DFT results

Calculations on the fourth transition state in the aqueous cleavage of the Si-N bond of SiF3-NHSiH3 (a cluster model of silicon nitride) by water (helped by F⁻) (3 further explicit waters, etchant at 1 mol/L, associative path; at this point: Si-F breaks) with B3LYP-D4/C-PCM yield a Si–N distance to the leaving group of 1.953 Å and a magnitude of the unstable-mode frequency of 99 cm-1. Calculations on the third intermediate in the aqueous cleavage of the Si-N bond of Si(OH)3-NHCH3 (a cluster model of SiCN) by F⁻ (3 further explicit waters, etchant at 1 mol/L, associative path; at this point: adduct) with B3LYP-D4/C-PCM yield a Si–N distance to the leaving group of 2.023 Å, an interatomic distance between Si and F in the new bond of 1.741 Å and a ∠(new ligand–central atom–leaving group) of 171 deg. With B3LYP-D4/C-PCM, we obtain for the second transition state (TS2) for breaking the Si-N bond of the Si3N4 model cluster SiF$_3$-N(SiH$_3$)$_2$ with H$_2$PO$_4$⁻(aq) (3 further explicit waters, etchant at 1 mol/L, associative path; at this point: H transfer) a Si–N distance to the leaving group of 1.722 Å and a magnitude of the unstable-mode frequency of 482 cm-1. Calculations on the second transition state in the aqueous cleavage of the Si-N bond of Si(NH2)2F-NHSiH3 (a cluster model of silicon nitride) by acetic acid (3 further explicit waters, etchant at 1 mol/L, associative path; at this point: H transfer) with B3LYP-D4/C-PCM yield a Si–N distance to the leaving group of 1.730 Å and a magnitude of the unstable-mode frequency of 731 cm-1. With B3LYP-D4/C-PCM, we obtain for the seventh transition state in the aqueous cleavage of the Si-N bond of Si(NH2)2(OH)-NHSiH3 (a cluster model of silicon nitride) by water (helped by acetic acid) (3 further explicit waters, etchant at 1 mol/L, associative path; at this point: Si-N breaks) a Si–N distance to the leaving group of 2.818 Å and a magnitude of the unstable-mode frequency of 58 cm-1. Calculations on the silicon nitride cluster model Si(NHSiH$_3$)F$_2$-NHSiH$_3$ in the second intermediate state of its Si–N bond-breaking reaction with aqueous HF$_2$⁻ (3 further explicit waters, etchant at 1 mol/L, associative path; at this point: adduct) with B3LYP-D4/C-PCM yield a Si–N distance to the leaving group of 1.711 Å. With B3LYP-D4/C-PCM, we obtain for the fifth transition state in the aqueous cleavage of the Si-N bond of Si(SiH3)(NH2)2-NHSiH3 (a cluster model of silicon-rich nitride) by HF2⁻ (3 further explicit waters, etchant at 1 mol/L, associative path; at this point: Si-N breaks) a Si–N distance to the leaving group of 2.619 Å and a magnitude of the unstable-mode frequency of 79 cm-1. With B3LYP-D4/C-PCM, we obtain for the first transition structure in the reaction where the OH⁻ anion cleaves the Si–N bond of Si(OH)$_3$–NH$_2$ (a molecular model of silicon nitride) in water (no further explicit waters, etchant at 1 mol/L, associative path; at this point: Si-O forms) a Si–N distance to the leaving group of 1.898 Å, a magnitude of the unstable-mode frequency of 178 cm-1, a Si-O distance (forming bond) of 2.517 Å and an attack angle relative to the bond to the leaving group of 159 deg.